Calculated properties

Formula & Space group & System & Functional & Remark & Result \\
\hline
diamond cubic Si & Fd-3m & N on Si's site next to S on Si's site, charge +1, C3v symmetry & PBEsol at r²SCAN's lattice & - & mean bond length d_N–Si from the defect N to its 3 nearest Si atoms (64-atom host supercell, 1×1×1 k-mesh) 1.839 Å; mean bond length d_S–Si from the defect S to its 3 nearest Si atoms (64-atom host supercell, 1×1×1 k-mesh) 2.313 Å \\
amorphous oxide with a metal composition of In:Ga:Zn = 3:1:1 & - & In atom (bonded to 6 O; 3.78 Å from the defect) at interstitial H (charge -1; as H on metal; nearest metals In at 2.0 Å, In at 2.0 Å, In at 2.8 Å, In at 2.9 Å and In at 3.0 Å) & r²SCAN & such values missed their lab check, which had only other elements; a learned potential made the glass; usually not the lowest form at this charge; includes a lasting rearrangement of the glass & C_Q(¹¹⁵In) 197 MHz; electric field gradient asymmetry parameter 0.41 \\
reaction Rh(acac)(CO)2(g) + 49/4 O3(g) → Rh(s) + 7 CO2(g) + 5/4 H2(g) + 49/4 O2(g) + 9/4 H2O(g) & - & acac: acetylacetonate & RPBE//rev-vdW-DF2 & this method missed its lab check, putting depositions too far uphill & electronic contribution to the reaction energy -43.32 eV; reaction free energy at 200 °C with each gas at 1 bar -49.53 eV; reaction free energy at 300 °C with each gas at 1 bar -50.82 eV; reaction free energy at 400 °C with each gas at 1 bar -52.08 eV \\
bilayer α-In$_2$Se$_3$ with oppositely polarized layers (tetrahedral sides outward) sliding from AbBcA BaCcB into AbBcA CbAaC registry & - & in-plane lattice strained -2% along both axes, site letters run upward, cations lowercase and anions uppercase & r²SCAN+rVV10 & not checked against measurements; a layer's own planes slip at some shifts, so it may keep its form only by symmetry & lattice parameter fixed to that of the isolated monolayer at the same strain 3.947 Å; change in the electrostatic potential discontinuity, top-side minus bottom-side vacuum -32.2 mV; switchable P_2D (half the absolute change in vertical dipole per area) 0.142 pC/m; binding energy between the layers 16.30 meV Å⁻²; maximum interlayer shear stress 309 MPa \\
oxygen vacancy near the a-HfO$_2$/a-In$_3$GaZn$_2$O$_8$ interface & - & 2.5 Å deep in the a-In$_3$GaZn$_2$O$_8$ layer measured from interface 1, bonded to 3 In and 1 Zn & HSE & one site in one model & net spin moment of the cell at charge 0 0.00 Bohr magnetons; shortest Zn–In separation across the vacancy, charge state 0 2.63 Å \\
low quartz (SiO$_2$) & - & phosphorus–vacancy complex (P$_{\mathrm{Si}}$–V$_{\mathrm{O}}$), μ$_{tot}$(q = 0) = 1 μB, μ$_{tot}$(q = -1) = 0 μB, q = -1 in a metastable atomic configuration & HSE & - & configuration-coordinate difference ΔQ between the q = 0 and q = -1 equilibrium geometries 2.93 amu^½ Å; largest atomic displacement between the 0 and -1 charge states 0.35 Å \\
perovskite SrTiO3 with 4 Ca for Sr in 8 formula units & - & one quasi-random cell, stress-free & HSE06 on r²SCAN+rVV10 geometries & not checked against measurements; the perovskite cell's tilts and polarity may come from its cation order & formation energy relative to 0.5 perovskite SrTiO$_3$ + 0.5 perovskite CaTiO$_3$ 48.6 meV per formula unit \\
V_O + 2 H near the amorphous SiO$_2$/amorphous InGaZnO$_4$ interface, model 2 & - & 0.5 Å deep in a-InGaZnO$_4$, measured from interface 1 & r²SCAN & one site in one model; includes a wider rearrangement of the stack; a lower structure may be missing; not checked against measurements & energy required to remove 2 H as free atoms, with the charge staying at +2 6.14 eV; binding energy of 2 H relative to free atoms (positive = bound), with the Fermi level at the conduction band minimum of amorphous InGaZnO$_4$ 6.14 eV \\
additional aluminum atom in the amorphous TiO$_2$ matrix & - & in charge state +3, E$_F$ = (E$_{VBM}$ + E$_{CBM}$)/2, averaged over the most favourable site per cell & DD-PBE0 on r²SCAN geometries & not checked against measurements; a learned potential made the glass & E$_{sol}$ (ref. free Al atom) -10.19 eV \\
Ge & Fd$\bar{3}$m & ordered alloy with Sn on 1 of 8 Ge sites, neutral Ge$_7$Sn supercell, space group P$\bar{4}$3m & GGA-PBEsol & - & average cell edge a reduced to the host unit cell 5.790 Å \\
a vacancy of Se in free-standing monolayer WSe2 (2H) under 2% biaxial tension & - & - & HSE & - & lowest-energy charge state for a mid-gap Fermi level 0.00 e; upper end of the range of stable charges 0.00 e; lowest thermodynamically stable charge state -1 e \\
AlHBr$_2$* dissociation to AlHBr* + Br* at the (110) surface of tungsten & - & - & optB88-vdW//rev-vdW-DF2 & this method puts whole depositions too far uphill & reaction energy for separately adsorbed reactants and products -0.57 eV \\